First-principles data

compound, symmetry, case, method, result
Rh2Co, P-3m1, -, DFT-PBEsol, ΔHf 0.06 eV per atom
gunningite (H2ZnSO5), -, "V_Zn[0] defect, 36-atom cell, from the pure elements", DFT-PBEsol, defect formation enthalpy ΔHf 6.52 eV